Crystal; Space group; Functional; Average DOS within approximately ±0.4 eV of the Fermi level [states/eV per atom]
Ga6HgCd2Hf3; C2/m; MVS; 0.288